[r2SCAN+rVV10] slab model of the orthorhombic Pca21 ZrO2 (001) surface (free-standing, 6 cation layers), polar axis c, with 1 × (O replaced by 2 Cl) on each face per 27 Å² cell, faces named by its polarization as cut (remark: not checked against measurements; the film left that phase as it relaxed, and what it became depends on the search): mean bond length in cation layer 1 (counted from the polarization's positive face) = 2.221 Å, mean bond length in cation layer 2 (counted from the polarization's positive face) = 2.145 Å, mean bond length in cation layer 3 (counted from the polarization's positive face) = 2.147 Å, mean bond length in cation layer 4 (counted from the polarization's positive face) = 2.147 Å, mean bond length in cation layer 5 (counted from the polarization's positive face) = 2.145 Å, mean bond length in cation layer 6 (counted from the polarization's positive face) = 2.221 Å
[r2SCAN+rVV10] unsupported (110) nanosheet of 10 cation layers taken from cubic rock-salt ZnO (Fm-3m), bare (remark: not checked against measurements): mean bond length in cation layer 1 (counted from the surface, mean of both faces) = 2.072 Å, mean bond length in cation layer 2 (counted from the surface, mean of both faces) = 2.105 Å, mean bond length in cation layer 3 (counted from the surface, mean of both faces) = 2.132 Å, mean bond length in cation layer 4 (counted from the surface, mean of both faces) = 2.127 Å, mean bond length in cation layer 5 (counted from the surface, mean of both faces) = 2.129 Å